Computed values

rev-vdW-DF2 gives the reaction Rh(hfac)(CO)2* → Rh(CO)2* + hfac* on Rh(111) precovered with 4.5 C2H5 per nm² (1.57 nm² cell, hfac: hexafluoroacetylacetonate) a TS Rh···O distance (bond cleavage) of 2.80 Å, a transition-state imaginary-mode wavenumber with immobile slab atoms, sign dropped of 54 cm^-1, a total net Bader charge of the adsorbed species in the TS geometry of -1.12 e and a zero-point energy contribution to the forward activation barrier of -0.07 eV.